Simulation summary

ZrO2 (polar orthorhombic Pca2₁) doped with Y on 12.5% of the cation sublattice and charge-balanced by vacancies on 3.12% of O sites, (001) film, -2% biaxial strain, one Zr28Y4O62 SQS by r²SCAN+rVV10 (remark: not checked against measurements; a more distorted form of the stress-free polar phase is lower) → mean optical permittivity 4.86
amorphous indium-zinc oxide (2:1 In:Zn), O atom (bonded to 4 In at 2.05 to 2.45 Å), sample 3, generated by quenching, no defect introduced by r²SCAN with semicore states (remark: such values missed their lab check; a learned potential made the glass) → quadrupole coupling C_Q of ¹⁷O -2.58 MHz
amorphous Ga-Zn oxide (Ga:Zn = 1:2), Ga atom (neighbours O at 1.83, 1.83, 1.85 and 1.89 Å; nearest metal Zn at 3.02 Å), defect-free, quenched sample 5 by HSE06 ΔSCF on r²SCAN geometries (remark: not checked against measurements; a learned potential made the glass) → core-level Ga 2p binding-energy shift (relative to its element's mean in the defect-free film) -0.34 eV
reconstructed amorphous InGaZnO4 with OH, plus 3.4 HCl per nm², recoil ejection of ZnCl from the surface, E_recoil = 5.227 eV applied to ZnCl as a whole along the outward surface normal, 2 Zn-O surface bonds, Zn 1.08 Å below the topmost atom, 1.16 nm² cell, 0 K, single trajectory, desorbing fragment = kicked atoms and any ligands dragged along, minus those lost by r²SCAN molecular dynamics (remark: may be off, as the trajectory didn't conserve energy well; a learned potential made the glass) → force pulling the departing fragment back (at 16.3 fs) 1.99 eV/Å, force pulling the departing fragment back (at 34.3 fs) 2.77 eV/Å, force pulling the departing fragment back (at 56.8 fs) 2.44 eV/Å, force pulling the departing fragment back (at 85.3 fs) 0.41 eV/Å, force pulling the departing fragment back (at 121.3 fs) 1.28 eV/Å, force pulling the departing fragment back (at 167.8 fs) 1.23 eV/Å
CH3CN adsorbed on a silicon-terminated CoSi2(111) slab precovered with 5.4 nitrogen atoms per nm², A = 1.12 nm² by rev-vdW-DF2 (remark: the surface itself rearranges; the layer has a lower arrangement that the search missed; may include a further rebuilding of the surface; the layer is metastable) → net Bader charge on the adsorbate -0.08 e, work function change on adsorption -1.09 eV, highest harmonic wavenumber of the adsorbate 3024 cm-1
[Ba(C4H4O6)(H2O)6] species in an aqueous medium, tricapped trigonal prismatic, singlet, ligand bound by 2 alcohol OH and 1 carboxyl O, protonated at coordinated alcohol O ×2; ligand, in any protonation state: L-tartrate by B3LYP-D4/C-PCM with 12 explicit outer waters → mean bond length from Ba to the ligand's alcohol OH 2.814 Å, mean bond length from Ba to the ligand's carboxyl O 2.852 Å, mean bond length from Ba to water 2.877 Å, number of hydrogen bonds donated to the outer waters 10, number of hydrogen bonds accepted from the outer waters 10
loss of one O atom from adsorbed MoOF4 to the Mo(110) surface, leaving MoF4* and O*, at a boron precoverage of 23.2 atoms per nm², A = 1.12 nm² by RPBE//rev-vdW-DF2 (remark: DFT didn't follow the whole path) → energy of the transition state relative to the gas-phase reactant 0.85 eV, energy of the transition state less that on the clean surface, both relative to the gas 2.76 eV
BF(a) → B(a) + F(a) dissociation step on the Pt(111) facet by rev-vdW-DF2 (remark: not checked against measurements) → reaction energy (each species adsorbed separately) 2.71 eV
amorphous gallium-zinc oxide (5:1 Ga:Zn), H atom (neighbours Ga at 1.67 Å (which has 3 O), Ga at 1.73 Å (3 O); nearest O at 2.73 and 2.80 Å) at an O vacancy holding two H (charge +2; as one H on metal and a hydroxyl; the missing O was bonded to 3 Ga; nearest metals Ga at 1.8 Å, Ga at 1.8 Å, Ga at 2.5 Å, Ga at 3.3 Å and Ga at 3.4 Å) by LAK on r²SCAN geometries (remark: such values missed their lab check, which had only other elements; a learned potential made the glass) → quadrupole coupling C_Q of ²H 0.080 MHz, field-gradient asymmetry η 0.24
amorphous InGaZnO_x (In/Ga/Zn molar ratio 3/1/2), O atom (bonded to 2 In and 1 Ga; 2.51 Å from the defect) at an O vacancy holding two H (charge 0; as two H on metals; the missing O was bonded to 4 In; nearest metals In at 2.1 Å, In at 2.2 Å, In at 2.5 Å, In at 2.5 Å and Ga at 3.6 Å) by HSE06 on r²SCAN geometries (remark: such values missed their lab check; a learned potential made the glass) → quadrupole coupling C_Q of ¹⁷O 5.33 MHz
amorphous phase of Hf2Si2O5N2, reaction Si-N + HCl → Si-Cl + H-N of one molecule with one Si-N bond, one reaction site chosen for its low-lying saddle point, scissile bond 1.7 Å, target Si with a first shell of 3 O and 1 N, leaving N with 2 Si and 2 Hf at 88°, 121° and 142° to the scissile bond by r²SCAN+rVV10 (remark: a learned potential made the glass; the highest of 2 saddles; the attacked bond doesn't fully break) → computed gap of the cell at Γ (at the transition state) 3.28 eV
alpha-quartz SiO2 (P3221), S on O's site next to Zr on Si's site, charge +3, spin 1/2, about C1 symmetry, nucleus: Zr with 6 O at 1.88 to 2.63 Å, part of the defect, 3.82 Å from the atom with the most spin by PBEsol on HSE06 geometries → quadrupole coupling eQVzz/h of ⁹¹Zr -58.3 MHz, net spin on the atom (in its Voronoi cell) 0.004 electrons